Crystal & Space group & Case & observed & Theory & Remark & Calculated band gap [eV] \\
\hline
ordered Mg0.5Hg0.25Zn0.25S & I-42m, No. 121 & - & - & r2SCANh & - & 2.8 \\
CaMgO4 & P-1, No. 2 & P-1 atomic arrangement with 58% mixed pairs & - & HSE06 & - & 5.7 \\
NbIr2Co & Ama2 & on the lattice of WIr2Co & - & PBEsol & - & 0.0 \\
MoAl5 & R32, No. 155 & - & - & HSEsol & - & 0.0 \\
KAlSe2 & I-42d, No. 122 & - & - & GLLB-SC & - & 5.2 \\
kotulskite (PdTe) & P63/mmc, No. 194 & +1.5% [1-100]/[0001] shear strain & unstrained PdTe (NiAs type, P63/mmc): band gap = 0 eV (a metal, no gap) & optB88-vdW & - & 0.0 \\
ordered AlTe0.5Se0.25S0.25 & R3m, No. 160 & - & - & LDA & - & 0.7 \\
UIr2Si2 & P4/nmm, No. 129 & - & band gap = 0 eV (CaBe2Ge2 type, a metal, no gap) & HSE06 & not the ground state & 0.0 \\